Calculations on BaPt₆Al₁₂ in R3̄m with DFT-r2SCAN yield an imaginary part of the interband dielectric function at 3 eV of 18 and an imaginary part of the interband dielectric function at 5 eV of 7.1.
Calculations on Hf5AlSn2 in I4/mcm with DFT-r2SCAN yield an imaginary part of the interband dielectric function at 0.5 eV of 71, an imaginary part of the interband dielectric function at 0.75 eV of 50, an imaginary part of the interband dielectric function at 1 eV of 28, an imaginary part of the interband dielectric function at 1.25 eV of 25, an imaginary part of the interband dielectric function at 1.5 eV of 22 and an imaginary part of the interband dielectric function at 2 eV of 15.
With DFT-r2SCAN, we obtain for Pd₂Cu₅Al in Pbam an imaginary part of the interband dielectric function at 0.5 eV of 99, an imaginary part of the interband dielectric function at 0.75 eV of 86, an imaginary part of the interband dielectric function at 1 eV of 56, an imaginary part of the interband dielectric function at 1.25 eV of 27, an imaginary part of the interband dielectric function at 1.5 eV of 17 and an imaginary part of the interband dielectric function at 2 eV of 12.
With DFT-r2SCAN, we obtain for Cu4Au3Ge in P4/mmm an imaginary part of the interband dielectric function at 0.5 eV of 131, an imaginary part of the interband dielectric function at 0.75 eV of 82, an imaginary part of the interband dielectric function at 1 eV of 41, an imaginary part of the interband dielectric function at 1.25 eV of 21, an imaginary part of the interband dielectric function at 1.5 eV of 13 and an imaginary part of the interband dielectric function at 2 eV of 9.7.
With DFT-r2SCAN, we obtain for CaIr₄Ge₆ in I4̄2m an imaginary part of the interband dielectric function at 3 eV of 16 and an imaginary part of the interband dielectric function at 5 eV of 10.
With DFT-r2SCAN, we obtain for Sc₅AgGa₂ in I4/mcm an imaginary part of the interband dielectric function at 0.5 eV of 78, an imaginary part of the interband dielectric function at 0.75 eV of 49, an imaginary part of the interband dielectric function at 1 eV of 45, an imaginary part of the interband dielectric function at 1.25 eV of 31, an imaginary part of the interband dielectric function at 1.5 eV of 21 and an imaginary part of the interband dielectric function at 2 eV of 9.7.
Calculations on BaLaAl2Ge2 in P-3m1 with DFT-r2SCAN yield an imaginary part of the interband dielectric function at 0.5 eV of 29, an imaginary part of the interband dielectric function at 0.75 eV of 23, an imaginary part of the interband dielectric function at 1 eV of 26, an imaginary part of the interband dielectric function at 1.25 eV of 14, an imaginary part of the interband dielectric function at 1.5 eV of 11 and an imaginary part of the interband dielectric function at 2 eV of 16.
With DFT-r2SCAN, we obtain for PaGe3 in Pm-3m an imaginary part of the interband dielectric function at 3 eV of 24 and an imaginary part of the interband dielectric function at 5 eV of 11.
With DFT-r2SCAN, we obtain for MnGaGe in P4/nmm an imaginary part of the interband dielectric function at 3 eV of 21 and an imaginary part of the interband dielectric function at 5 eV of 12.
Calculations on Ti₅Sn₃As in P6₃/mcm with DFT-r2SCAN yield an imaginary part of the interband dielectric function at 0.5 eV of 49, an imaginary part of the interband dielectric function at 0.75 eV of 37, an imaginary part of the interband dielectric function at 1 eV of 32, an imaginary part of the interband dielectric function at 1.25 eV of 30, an imaginary part of the interband dielectric function at 1.5 eV of 23 and an imaginary part of the interband dielectric function at 2 eV of 16.
With r2SCAN+rVV10, we obtain for La₃YSc₃Se₈ in R3̄m an imaginary part of the interband dielectric function at 3 eV of 2.9 and an imaginary part of the interband dielectric function at 5 eV of 8.8.
Calculations on LaYAgAu in F4̄3m with DFT-r2SCAN yield an imaginary part of the interband dielectric function at 3 eV of 5.9 and an imaginary part of the interband dielectric function at 5 eV of 8.4.
With DFT-r2SCAN, we obtain for InSn₄Bi in C2/m an imaginary part of the interband dielectric function at 0.5 eV of 106, an imaginary part of the interband dielectric function at 0.75 eV of 59, an imaginary part of the interband dielectric function at 1 eV of 38, an imaginary part of the interband dielectric function at 1.25 eV of 35, an imaginary part of the interband dielectric function at 1.5 eV of 29 and an imaginary part of the interband dielectric function at 2 eV of 28.
Calculations on SrIrSn₂ in Cmcm with DFT-r2SCAN yield an imaginary part of the interband dielectric function at 3 eV of 12 and an imaginary part of the interband dielectric function at 5 eV of 7.4.
With DFT-r2SCAN, we obtain for CaCu2P2 in P4/nmm an imaginary part of the interband dielectric function at 3 eV of 12 and an imaginary part of the interband dielectric function at 5 eV of 9.0.
With DFT-r2SCAN, we obtain for HfNbSn in I4mm an imaginary part of the interband dielectric function at 0.5 eV of 35, an imaginary part of the interband dielectric function at 0.75 eV of 32, an imaginary part of the interband dielectric function at 1 eV of 33, an imaginary part of the interband dielectric function at 1.25 eV of 35, an imaginary part of the interband dielectric function at 1.5 eV of 28 and an imaginary part of the interband dielectric function at 2 eV of 23.